Simulation summary

- tetragonal InNi2Sc2 (P4/mbm, no. 127): r2SCAN E_form -0.53 eV atom⁻¹